Relaxed structures from a DFT study of the gas-phase protolysis In(NH2)Cl2 + NH3 → In(NH2)2Cl + HCl

They can include metastable forms and fragments. Learned potentials proposed many of the starting structures.

The reactants' complex (2 Cl, 5 H, 1 In and 2 N atoms, singlet), relaxed in ωB97X-D3(BJ):
10
pbc="F F F"
In 0.735 0.141 0.453
Cl 0.242 0.198 2.739
Cl 1.826 2.017 -0.42
N 0.899 -1.648 -0.493
H 1.658 -1.684 -1.163
H 1.017 -2.432 0.139
N -1.356 0.778 -0.236
H -1.302 1.658 -0.741
H -1.757 0.071 -0.847
H -1.963 0.901 0.569
